Calculated properties

1. Sn₃Ag₂Ca₃ (#63): r²SCAN magnetic moment per atom 0.00 Bohr magnetons per atom